We ran PBEsol (partly with r2SCAN force constants) + T-matrix and Boltzmann transport on the B(Hf) defect in monoclinic HfO2 (charge -1, B relaxed off the site, like an interstitial beside a vacancy, no free-carrier scattering, averaged over directions) (remark: the same calculation in r2SCAN missed its lab check on dopants that give free carriers; the defect's scattering is probably a little low; the host's anharmonic force constants fit less well than usual) and found that its lattice contribution to the thermal conductivity at 300 K with 1 × 10¹⁷ defects per cm³ is 13.1 W m-1 K-1, its lattice thermal conductivity at 300 K for a defect concentration of 1 × 10¹⁸ cm⁻³ is 13.1 W m-1 K-1, its κ_lat(300 K) at a defect concentration of 1×10¹⁹ cm⁻³ is 12.6 W m-1 K-1, its lattice thermal conductivity κ_L (300 K, 1e20 defects/cm³) is 9.80 W m-1 K-1 and its lattice part of the thermal conductivity at 300 K with 1 × 10²¹ defects per cm³ is 4.64 W m-1 K-1. We ran r2SCAN + T-matrix and Boltzmann transport on W on B's site in BN (F-43m) (neutral, 1 unpaired electron, 1e20 defects/cm³) (remark: this method missed its lab check; leaves out scattering by the defect's spin or reorientation; the force constants are rough) and found that its 300 K lattice thermal conductivity with phonon MFPs boundary-limited to 20 nm is 53.6 W m-1 K-1, its 300 K lattice thermal conductivity with phonon MFPs boundary-limited to 100 nm is 125 W m-1 K-1 and its 300 K lattice thermal conductivity with phonon MFPs boundary-limited to 1000 nm is 203 W m-1 K-1. We ran PBEsol (partly with r2SCAN force constants) + T-matrix and Boltzmann transport on the As(Ga) defect in α-Ga2O3 (charge +2, no free-carrier scattering, 1e20 defects/cm³, averaged over directions) (remark: the same calculation in r2SCAN missed its lab check on dopants that give free carriers; the defect's scattering is probably a little low) and found that its 300 K lattice thermal conductivity with phonon MFPs boundary-limited to 20 nm is 5.41 W m-1 K-1, its 300 K lattice thermal conductivity with phonon MFPs boundary-limited to 100 nm is 8.28 W m-1 K-1 and its 300 K lattice thermal conductivity with phonon MFPs boundary-limited to 1000 nm is 12.2 W m-1 K-1. When the H(P) defect in InP (charge +2, H relaxed off the site, no free-carrier scattering) is calculated with r2SCAN + T-matrix and Boltzmann transport (remark: this method missed its lab check on dopants that give free carriers; the defect's scattering is probably a little low), the lattice contribution to the thermal conductivity at 300 K with 1 × 10¹⁷ defects per cm³ is 62.4 W m-1 K-1, the lattice thermal conductivity at 300 K for a defect concentration of 1 × 10¹⁸ cm⁻³ is 53.1 W m-1 K-1, the κ_lat(300 K) at a defect concentration of 1×10¹⁹ cm⁻³ is 33.2 W m-1 K-1, the lattice thermal conductivity κ_L (300 K, 1e20 defects/cm³) is 15.2 W m-1 K-1 and the lattice part of the thermal conductivity at 300 K with 1 × 10²¹ defects per cm³ is 5.67 W m-1 K-1. When vanadium replacing C in 4H-SiC (P63mc) (4H polytype, quasi-cubic (k) C site, charge +3, V relaxed off the site, like an interstitial beside a vacancy, no free-carrier scattering, averaged over directions) is calculated with PBEsol (partly with r2SCAN force constants) + T-matrix and Boltzmann transport (remark: the same calculation in r2SCAN missed its lab check on dopants that give free carriers; the defect's scattering is probably a little low; rough, as it's largely extrapolated to long waves; from a small supercell, whose images affect the defect strongly), the lattice part of the thermal conductivity at 300 K with 1 × 10²¹ defects per cm³ is 49.9 W m-1 K-1. We ran r2SCAN + T-matrix and Boltzmann transport on the Be(Zn) defect in ZnSe (neutral, 1e20 defects/cm³) (remark: this method missed its lab check; a lower structure may have been missed; this charge state may not be the stable one) and found that its κ_lat at 300 K with the defects modeled as pure mass disorder is 16.2 W m-1 K-1 and its κ_L (300 K, defect IFC perturbation only) is 16.7 W m-1 K-1. When the W(i) defect in C (Fd-3m) (neutral, 1e20 defects/cm³) is calculated with HSE06 (partly with r2SCAN force constants) + T-matrix and Boltzmann transport (remark: the same calculation in r2SCAN missed its lab check; from a small supercell, whose images affect the defect strongly), the lattice thermal conductivity at 300 K with defect scattering from force-constant changes only (defect mass neglected) is 827 W m-1 K-1. We ran PBEsol (partly with r2SCAN force constants) + T-matrix and Boltzmann transport on the Hf(Sn) defect in rutile SnO2 (neutral, 1e20 defects/cm³, averaged over directions) (remark: the same calculation in r2SCAN missed its lab check) and found that its 300 K lattice thermal conductivity with phonon MFPs boundary-limited to 20 nm is 9.92 W m-1 K-1, its 300 K lattice thermal conductivity with phonon MFPs boundary-limited to 100 nm is 17.4 W m-1 K-1 and its 300 K lattice thermal conductivity with phonon MFPs boundary-limited to 1000 nm is 25.8 W m-1 K-1. We ran HSE06 (partly with r2SCAN force constants) + T-matrix and Boltzmann transport on Nb on Ga's site in ZnInGaO4 (R3m) (ordered model, charge +2, no free-carrier scattering, 1e20 defects/cm³) (remark: the same calculation in r2SCAN missed its lab check on dopants that give free carriers; the defect's scattering is probably a little low; the real, disordered material conducts heat much less well) and found that its 300 K lattice thermal conductivity k_⊥c is 24.9 W m-1 K-1 and its κ_ph(300 K) along c is 18.4 W m-1 K-1. We ran PBEsol (partly with r2SCAN force constants) + T-matrix and Boltzmann transport on Si on P's site in zinc-blende GaP (F-43m) (charge -1, no free-carrier scattering, 1e20 defects/cm³) (remark: the same calculation in r2SCAN missed its lab check on dopants that give free carriers; the defect's scattering is probably a little low) and found that its κ_L (300 K, defect IFC perturbation only) is 79.7 W m-1 K-1. When the C(B) defect in cubic BAs (F-43m) (neutral, 1 unpaired electron, 1e20 defects/cm³) is calculated with PBEsol (partly with r2SCAN force constants) + T-matrix and Boltzmann transport (remark: the same calculation in r2SCAN missed its lab check; leaves out scattering by the defect's spin or reorientation; rough, as its electronic state depends on the k-points; sensitive to a small gap between the defect's levels), the 300 K lattice thermal conductivity with phonon MFPs boundary-limited to 20 nm is 21.0 W m-1 K-1, the 300 K lattice thermal conductivity with phonon MFPs boundary-limited to 100 nm is 66.8 W m-1 K-1 and the 300 K lattice thermal conductivity with phonon MFPs boundary-limited to 1000 nm is 157 W m-1 K-1. We ran r2SCAN + T-matrix and Boltzmann transport on Cu on Ga's site in zinc-blende GaAs (F-43m) (charge -2, no free-carrier scattering, 1e20 defects/cm³) (remark: this method missed its lab check on dopants that give free carriers; the defect's scattering is probably a little low; the change in the bonds probably reaches beyond the atoms calculated) and found that its 300 K lattice thermal conductivity with phonon MFPs boundary-limited to 20 nm is 6.28 W m-1 K-1, its 300 K lattice thermal conductivity with phonon MFPs boundary-limited to 100 nm is 13.6 W m-1 K-1 and its 300 K lattice thermal conductivity with phonon MFPs boundary-limited to 1000 nm is 25.2 W m-1 K-1. When the C(Be) defect in bromellite (BeO) (charge +2, no free-carrier scattering, 1e20 defects/cm³, averaged over directions) is calculated with HSE06 (partly with r2SCAN force constants) + T-matrix and Boltzmann transport (remark: the same calculation in r2SCAN missed its lab check on dopants that give free carriers; the defect's scattering is probably a little low), the 300 K lattice thermal conductivity with phonon MFPs boundary-limited to 20 nm is 40.7 W m-1 K-1, the 300 K lattice thermal conductivity with phonon MFPs boundary-limited to 100 nm is 84.5 W m-1 K-1 and the 300 K lattice thermal conductivity with phonon MFPs boundary-limited to 1000 nm is 143 W m-1 K-1. We ran r2SCAN + T-matrix and Boltzmann transport on the Se(O) defect in ZnO (neutral, 1e20 defects/cm³, averaged over directions) (remark: this method missed its lab check) and found that its κ_lat at 300 K with the defects modeled as pure mass disorder is 41.6 W m-1 K-1 and its κ_L (300 K, defect IFC perturbation only) is 37.5 W m-1 K-1. When the H(N) defect in AlN (charge +2, no free-carrier scattering, 1e20 defects/cm³, averaged over directions) is calculated with HSE06 (partly with r2SCAN force constants) + T-matrix and Boltzmann transport (remark: the same calculation in r2SCAN missed its lab check on dopants that give free carriers), the κ_lat at 300 K with the defects modeled as pure mass disorder is 321 W m-1 K-1. When the O(i) defect in AlAs (neutral, 1e20 defects/cm³) is calculated with r2SCAN + T-matrix and Boltzmann transport (remark: this method missed its lab check; rough, as an atom is too loosely held to be harmonic), the lattice thermal conductivity at 300 K with defect scattering from force-constant changes only (defect mass neglected) is 45.2 W m-1 K-1.